Task: estimate the DFT (PBEsol) result for Hf substituting for Y (site 3 of 3) in Mg4Y5Ag (space group P4/mmm) (1 in 20).
Answer: substitution energy E_sub 1.09 eV

Task: estimate the DFT (PBEsol) result for a Zn-for-Mn substitution in CrMnPd6 (space group #123) (on 1 of 4 sublattice sites).
Answer: substitution energy E_sub -0.66 eV

Task: estimate the PET-OMat-S+D3(BJ) (machine-learned potential) result for Zn substituting for Al in CaAlB3O7 (space group Cmme) (1 in 4).
Answer: substitution energy E_sub 5.32 eV

Task: estimate the HSE06 hybrid DFT result for a Si-for-In substitution in chalcopyrite AgInS2 (on 1 of 8 sublattice sites) (remark: doubtful: it includes the strain energy of another functional's geometry).
Answer: substitution energy E_sub 1.40 eV

Q: What does r2SCAN meta-GGA give for a Bi-for-Sb substitution in CsKAgSb (space group #11) (on 1 of 8 sublattice sites)?
A: The substitution energy E_sub is 0.33 eV.

Task: estimate the r2SCAN meta-GGA result for a Ga-for-Mg substitution (site 1 of 2) in Mg2SiO4 (space group #164) (on 1 of 12 sublattice sites).
Answer: substitution energy E_sub 4.79 eV

Task: estimate the r²SCAN+SOC result for a Pb-for-Ga substitution (site 2 of 2) in Ag12Ga3Sn (space group #123) (on 1 of 6 sublattice sites) (remark: doubtful: it includes the strain energy of another functional's geometry).
Answer: substitution energy E_sub 0.52 eV

Q: What does r2SCAN meta-GGA give for a Cl-for-F substitution (2-fold site) in PdAgF4 (space group #15) (on 1 of 16 sublattice sites)?
A: The substitution energy E_sub is 0.90 eV.

Q: What does r²SCAN+rVV10 give for an Ag-for-Pd substitution (6-fold site) in LuPdAl (space group #157) (on 1 of 9 sublattice sites)?
A: The substitution energy E_sub is 1.61 eV.

Task: estimate the BLYP result for N substituting for O in ilmenite CdSnO3 (space group R-3) (1 in 24) (remark: doubtful: it includes the strain energy of another functional's geometry).
Answer: substitution energy E_sub 4.29 eV

Q: What does DFT-LDA give for an O-for-P substitution in LaNiP (space group #194) (on 1 of 12 sublattice sites) (remark: doubtful: it includes the strain energy of another functional's geometry)?
A: The substitution energy E_sub is -0.05 eV.

Q: What does DFT (PBEsol) give for a Co-for-Fe substitution in WFe4Zn (space group #216) (on 1 of 16 sublattice sites)?
A: The substitution energy E_sub is 0.08 eV.

Task: estimate the OFR2 result for a La-for-Ba substitution (6-fold site) in Ba4HfO6 (space group #167) (on 1 of 16 sublattice sites) (remark: doubtful: it includes the strain energy of another functional's geometry).
Answer: substitution energy E_sub -0.45 eV

Q: What does DFT (PBEsol) give for Ti substituting for Ga in chalcopyrite CuGaSe2 (space group I-42d) (1 in 8)?
A: The substitution energy E_sub is -0.31 eV.

Q: What does MACE-MPA-0 (machine-learned potential) give for a Sn-for-In substitution in Pd5InSe (space group #123) (on 1 of 4 sublattice sites)?
A: The substitution energy E_sub is 0.01 eV.

Q: What does OFR2 give for a Na-for-Zr substitution in ZrRu3C (space group #221) (on 1 of 8 sublattice sites) (remark: doubtful: it includes the strain energy of another functional's geometry)?
A: The substitution energy E_sub is 3.48 eV.